[r2SCAN] YAu2GaAl in P4/nmm, +0.8% biaxial strain in the (001) plane: volume = 19.6 A^3/atom
[vdW-DF2] Fe₈Zn in #139: net spin moment = 1.95 μB per atom
[PBEsol] NaBaZnSb in #216 (remark: without LO-TO splitting): maximum zone-center phonon frequency (no LO-TO splitting) = 130 1/cm
[PBEsol] NbMoCo₃Al₃ in #25: net spin moment = 0.22 μB per atom